Q: What does r2SCAN+rVV10 give for an O atom (bonded to N) of intact adsorbed Co(CO)3(NO) on pristine rhodium (111) substrate (adsorbed at a surface density of 1.01 × 10¹⁴ per cm²) (remark: at best metastable, as a reacted form is lower)?
A: The r(O-N) is 1.14 Å and the z coordinate relative to the highest non-hydrogen atom of the slab without adsorbate is 5.0 Å.